First-principles data

r2SCAN+rVV10 predicts that antipolar Pbca-ZrO2 with 6.25% of the host cations replaced by lithium and 4.69% of the oxygen sites left vacant to compensate (zero pressure, one Zr30Li2O61 SQS) has an effective CN of Li of 4.3, an average bond distance of Li to its bonded neighbors of 2.070 Å, an effective CN of Zr of 6.5, an average bond distance of Zr to its bonded neighbors of 2.137 Å, an effective CN of O of 3.4 and an average bond distance of O to its bonded neighbors of 2.135 Å.